DFT results

With DFT (r2SCAN), we obtain for Cs4CdZnGe2 (space group C2/m) a shortest distance from Ge to its first shell of neighbours of 2.412 Å and a longest distance from Ge to its first shell of neighbours of 2.589 Å.
With hybrid DFT (HSE06), we obtain for monoclinic Cu<sub>4</sub>Zn<sub>2</sub>SnGeSe<sub>8</sub> (space group C2) (at a pressure of 1.5 GPa) a shortest distance from Ge to its first shell of neighbours of 2.390 Å and a longest distance from Ge to its first shell of neighbours of 2.390 Å.
Calculations on monoclinic Zr<sub>4</sub>Pt<sub>4</sub>SnGeSi<sub>2</sub> (space group Pm) with hybrid DFT (HSE06) yield a shortest distance from Ge to its first shell of neighbours of 2.657 Å and a longest distance from Ge to its first shell of neighbours of 2.708 Å.
Calculations on monoclinic ordered Si<sub>0.5</sub>Ge<sub>0.25</sub>Sn<sub>0.25</sub> (space group P2/m) with DFT (r2SCAN) yield a shortest distance from Ge to its first shell of neighbours of 2.421 Å and a longest distance from Ge to its first shell of neighbours of 2.561 Å.
Calculations on monoclinic Mg<sub>2</sub>CdGeS<sub>4</sub> (space group Cm) ((001) biaxial strain, ε = +3%) with r2SCAN+rVV10 (remark: doubtful: two programs disagree under rev-vdW-DF2) yield a shortest distance from Ge to its first shell of neighbours of 2.453 Å.
Calculations on Pd8AuGe2 (space group C2/m) with DFT (r2SCAN) yield a shortest distance from Ge to its first shell of neighbours of 2.428 Å and a longest distance from Ge to its first shell of neighbours of 2.709 Å.